Q: What does r2SCAN+rVV10 give for a Ge atom (bonded to 3 Cu of the surface) of reacted GeI4 (split into GeI (on Cu) and 3 × I (on Cu)) on bare Cu(111) (coverage 1.14 per nm²) (remark: other products may be lower)?
A: The length of the shortest bond from germanium to surface copper is 2.37 Å, the length of the longest bond from germanium to surface copper is 2.68 Å and the height h above the top non-H atom of the adsorbate-free slab is 1.9 Å.